{"compound": "ordered MgSn0.75Ge0.25Sb2", "space_group": "P1, #1", "method": "r2SCAN meta-GGA", "remark": "doubtful", "me* [m_e]": 0.09}
{"compound": "C10H24P2O4", "space_group": "C2/m, #12", "method": "DFT-LDA", "me* [m_e]": 1.96}
{"compound": "wurtzite CdS", "system": "+1% uniaxial strain along [1-100], other dimensions held", "method": "r2SCAN meta-GGA", "me* [m_e]": 0.15, "experiment": "unstrained CdS (wurtzite, P63mc): electron mass = 0.21 m_e (300 K)"}
{"compound": "As1 F5 Fr2 O1", "space_group": "I4mm, #107", "system": "at 6 GPa", "method": "HSE06 hybrid DFT", "me* [m_e]": 0.60}
{"compound": "O2 Te1 Y2", "space_group": "I4/mmm, #139", "system": "+2% biaxial strain in the (110) plane", "method": "vdW-DF-cx", "remark": "doubtful", "me* [m_e]": 1.87}
{"compound": "Cs1 K1 Se1", "space_group": "P4/nmm, #129", "system": "on the lattice of CsTlSe", "method": "r2SCAN meta-GGA", "me* [m_e]": 0.29}
{"compound": "C44H34N2S6", "space_group": "P-1, #2", "method": "SCC-DFTB+LJ (tight binding)", "me* [m_e]": 0.50}
{"compound": "Rb1 Te1", "space_group": "Pbam, #55", "method": "DFT-LDA", "me* [m_e]": 0.70}
{"compound": "C3H6N8", "space_group": "P-1, #2", "system": "at 1 GPa", "method": "rVV10", "remark": "doubtful", "me* [m_e]": 4.28}
{"compound": "Al4CO4", "space_group": "Cmc21", "system": "+0.5% uniaxial strain along [001]", "method": "DFT (PBEsol)", "me* [m_e]": 0.38}
{"compound": "Cs2ZnSi", "space_group": "Cmcm", "system": "-3% biaxial strain in the (001) plane", "method": "HSEsol+SOC", "me* [m_e]": 0.48}
{"compound": "Be3ZnTe3S", "space_group": "Ima2", "method": "HSE12", "me* [m_e]": 0.31}
{"compound": "N2 Rb1 V1", "space_group": "Fd-3m, #227", "system": "on the lattice of CsVN2", "method": "SG4", "me* [m_e]": 0.21}
{"compound": "Mg2 N3 P1", "space_group": "Cmc2_1, #36", "system": "+2.4% biaxial strain in the (100) plane, other dimensions held", "method": "mBEEF", "me* [m_e]": 0.38}
{"compound": "COSe", "space_group": "R3m", "method": "r2SCAN+D3(BJ)", "remark": "doubtful", "me* [m_e]": 1.51}
{"compound": "Bi1 Cd1 P1 Sr2", "space_group": "Cmc2_1, #36", "method": "DFT (PBEsol)", "remark": "doubtful: the gap is so narrow that the bands may be inverted", "me* [m_e]": 0.06}
{"compound": "Ag1 O3 Ta1", "space_group": "C2/m, #12", "method": "r2SCAN-L", "me* [m_e]": 0.53}
{"compound": "SrB2S4", "space_group": "R-3", "system": "+3% biaxial strain in the (0001) plane, other dimensions held", "method": "r2SCAN meta-GGA", "remark": "doubtful", "me* [m_e]": 1.43}
{"compound": "Hf1 Re2 S3 Se2 Te1", "space_group": "Cm, #8", "system": "-2.4% biaxial strain in the (001) plane, other dimensions held", "method": "rev-vdW-DF2", "me* [m_e]": 1.09}
{"compound": "Bi1 S2", "space_group": "C2/m, #12", "method": "rev-vdW-DF2", "me* [m_e]": 0.22}
{"compound": "F2 Xe1", "space_group": "I4/mmm, #139", "system": "+1.5% uniaxial strain along [001], other dimensions held", "method": "DFT-LDA", "me* [m_e]": 1.20}
{"compound": "C5H6IN3O2", "space_group": "P2_12_12_1, #19", "system": "at 1 GPa", "method": "r2SCAN+D4+SOC", "me* [m_e]": 5.69}
{"compound": "thortveitite-type Mg2As2O7", "space_group": "C2/m, #12", "system": "+2% uniaxial strain along [010], other dimensions held", "method": "HSE06 hybrid DFT", "me* [m_e]": 0.40}
{"compound": "Br4 Cl2 Ge3", "space_group": "P-3m1, #164", "method": "GLLB-SC", "remark": "doubtful: the result may have an error that comes from the set-up or the analysis", "me* [m_e]": 0.54}